Computed values

With r2SCAN+D3(BJ), we obtain for Zn2CdMgSe4 (space group No. 160) (using the MgCdZn2S4 cell parameters) a theoretical smallest direct gap of 1.939 eV.
With HSE, we obtain for GaHg2NaTe4 (space group No. 121) (using the AgHg2GaTe4 cell parameters) a theoretical smallest direct gap of 1.096 eV.
With r2SCANh, we obtain for Al5As2Sb3 (space group I-4m2) a theoretical smallest direct gap of 1.576 eV.
Calculations on Ga2Zn2O5 (space group No. 160) ((10-10) biaxial strain, ε = -1.5%) with AM05 yield a theoretical smallest direct gap of 1.305 eV.
Calculations on Te2Se (space group No. 160) ((0001) biaxial strain, ε = -2%) with EV93 yield a theoretical smallest direct gap of 0.902 eV.
With BLYP, we obtain for ordered Al0.75In0.25As (space group No. 215) (under 6 GPa) a theoretical smallest direct gap of 1.462 eV.
Calculations on InNaLi2Cl6 (space group No. 146) (-2.4% (10-10) biaxial strain, out-of-plane dimension fixed) with evGW@r2SCAN yield a theoretical smallest direct gap of 7.374 eV.
Calculations on AlKSeTe (space group No. 24) with HSE yield a theoretical smallest direct gap of 3.363 eV.